DD-PBE0 on HSE06 geometries gives a complex of a Zn-on-Ga antisite defect and a Ga-on-Zn antisite defect (ZnGa–GaZn) in monoclinic IGZO (P2/m) (Ga and Zn ordered in rows, charge +1, spin 1/2, about C1 symmetry, nucleus: Ga with 5 O at 1.88 to 2.01 Å, 1.95 Å from the atom with the most spin) a quadrupole coupling eQVzz/h of ⁶⁹Ga of 23.5 MHz and a net spin on the atom (in its Voronoi cell) of -0.011 electrons.

DFT-HSE06 predicts that a complex of a N interstitial and Al replacing Ga (Nᵢ–Al_Ga) in wurtzite gallium nitride (P6₃mc) (charge +1, spin 1, about Cs symmetry, nucleus: Ga with 4 N at 1.90 to 1.98 Å, 2.68 Å from the atom with the most spin) has a quadrupole coupling eQVzz/h of ⁶⁹Ga of 47.4 MHz, a field-gradient asymmetry η of 0.25, a net spin on the atom (in its Voronoi cell) of 0.031 electrons, a net s spin on the atom (in its PAW sphere) of 0.005 electrons, a net p spin on the atom (in its PAW sphere) of 0.025 electrons and a net d spin on the atom (in its PAW sphere) of 0.012 electrons.

DFT-HSE06 predicts that a complex of a Ga vacancy and Ti replacing Ga (VGa–TiGa) in beta-gallium(III) oxide (charge 0, spin 1, on the Ga site with 4 O at a mean 1.84 Å and the Ga site with 4 O at a mean 1.84 Å, about C2h symmetry, nucleus: Ga with 4 O at 1.83 to 1.86 Å, 4.28 Å from the atom with the most spin, mean of 2 alike) has a quadrupole coupling eQVzz/h of ⁶⁹Ga of 15.4 MHz, a field-gradient asymmetry η of 0.77 and a net spin on the atom (in its Voronoi cell) of 0.000 electrons.